Simulation summary

Calculations on Co2AsPO8 (P-1, No. 2) with rVV10 (remark: doubtful) yield a hole effective mass (harmonic mean over directions) of 4.417 m_e.

With LDA, we obtain for Au5In (P-62m, No. 189) a volume per atom of 17.2 Å³ per atom.

With PBEsol, we obtain for B4PAsSb2 (R3m, No. 160) (ε = +1% along [11-20], all other strain components zero) a lowest optical-branch frequency at the BZ center (negative for an imaginary mode) of 78.64 cm⁻¹.

With LDA (VWN), we obtain for NbMoSi (P-62m, No. 189) an electronic DOS in a window of about ±0.2 eV centered on the Fermi energy of 0.400 states/eV per atom.

Calculations on chalcopyrite BeCN2 (I-42d) with r²SCAN yield a heat of formation of -0.49 eV/atom.

With AM05, we obtain for Mg3Ag2Zn (Cmmm, No. 65) an electronic DOS in a window of about ±0.2 eV centered on the Fermi energy of 0.279 states/eV per atom.

With PBEsol+D3(BJ)+SOC, we obtain for BeTe (Fm-3m) an electronic DOS in a window of about ±0.2 eV centered on the Fermi energy of 0.392 states/eV per atom and a mean Fermi velocity ⟨vF⟩ of 5.806 10⁵ m/s.

Calculations on Zr6ZnSn (Pm-3) with PBEsol yield a volume per atom of 20.8 Å³ per atom.

With WC, we obtain for SrAuZnSi2 (I-4m2, No. 119) a volume per atom of 19.0 Å³ per atom.

With PET-MAD-S 1.6 (machine-learned potential), we obtain for In7Al (P-6m2, No. 187) a heat of formation of 0.09 eV/atom.

Calculations on BaNiZn (P-6m2, No. 187) with PET-OMat-S (machine-learned potential) yield a heat of formation of -0.10 eV/atom.

With r²SCAN, we obtain for Au3Zn (P6_3/mmc, No. 194) a ρ of 16.39 g cm⁻³, an average nearest-neighbour interatomic distance of 2.822 Å, a length of lattice vector a of 5.711 Å, a c of 4.708 Å and a ⟨d⟩ from the Zn site to its 12 NNs of 2.858 Å.

With r²SCAN, we obtain for Sc2AgZn (P4/mmm, No. 123) a phonon-limited basal-plane resistivity at 300 K of 23.58 μΩ·cm, a phonon-limited resistivity along the c axis at 300 K of 38.30 μΩ·cm, an electron-phonon coupling constant λ of 0.324 and an electronic MFP λe (T = 300 K) of 5.418 nm.

Calculations on ScRh3B2 (P6/mmm) (+4.5% shear strain between [0001] and [1-100]) with r²SCAN (remark: without LO-TO splitting) yield a maximum zone-center phonon frequency (no LO-TO splitting) of 659 cm⁻¹.

Calculations on wurtzite InP (P6_3mc, No. 186) ((11-20) in-plane biaxial strain of -2.4%) with WC yield a strain energy per atom of 11.50 meV per atom and a half-trace of the in-plane stress tensor (compression negative) of -2.996 GPa.

With PBEsol, we obtain for TiSe (P-6m2, No. 187) a computed bandgap of 0.00 eV.